Computed values

Task: estimate the r2SCAN ΔSCF on r2SCAN+rVV10 geometries result for a surface Hf atom (bonded to 7 O, and to F of the adsorbate; 1.9 Å below the adsorbate-free surface's top heavy atom) beside intact adsorbed WF6 on hydroxylated m-HfO2(-111) with terminal and bridging OH coverages of 2.3 and 2.3 nm⁻² (adsorbate coverage of 0.76 per nm²) (remark: its lab check passed, but had no case like this; less sure for a transition metal in a compound).
Answer: Hf 4f7/2 binding energy shift relative to the substrate peak 0.43 eV, initial-state term of ΔEB(Hf 4f7/2) relative to the substrate line 0.31 eV and Hf 4f7/2 final-state shift vs. the substrate line 0.12 eV

Task: estimate the HSE06 ΔSCF on r2SCAN+rVV10 geometries result for a Hf atom (in Cl3GeH2HfO3; bonded to O and 3 Cl, and to O of the surface) of the adsorbed product of the step Ge-O-H* + HfCl4 → Ge-O-HfCl3* + HCl (earlier: GeCl4 binds at O-H and loses Cl as HCl, then H2O replaces the grafted group's Cl with OH, releasing HCl (three times)) on α-cristobalite SiO2(101) surface with 4.9 single silanol groups per nm² (adsorbate coverage of 0.61 per nm²) (remark: not checked against measurements; the product may have lower forms; less sure for a transition metal in a compound).
Answer: Hf 4f7/2 XPS peak shift in binding energy, referenced to Hf with 4 bonded Cl neighbours in HfCl4 vapour -1.14 eV